Fe4Nb2O9 (Cc) by r²SCAN+U shifted to the HSE06 gap -> calculated onset above band gap 0.12 eV, onset of direct absorption at 10 per μm 3.00 eV, direct absorption at 589 nm 0.00 per μm, efficiency of an ideal solar cell 0.5 μm thick by direct absorption 10.8 %
Cs2RbHg2Br7 (I4/mmm) by r²SCAN+rVV10 -> field gradient Vzz (Cs) -1.57 ×10²¹ V/m², field gradient's asymmetry (Cs) 0.00, quadrupole coupling size (Cs) 0.130 MHz, highest NQR line (Cs) 0.028 MHz, field gradient Vzz (Rb) 0.50 ×10²¹ V/m², field gradient's asymmetry (Rb) 0.00
Sc3Co6Si2 (Im-3m) by DFT (r2SCAN) -> quadrupole coupling size (Co) 18.1 MHz, highest NQR line (Co) 3.54 MHz, field gradient Vzz (Si) 2.67 ×10²¹ V/m², field gradient's asymmetry (Si) 0.00
Hf2ZnAs (P21/m) by DFT (r2SCAN) -> quadrupole coupling size (As) 34.5 MHz, highest NQR line (As) 18.0 MHz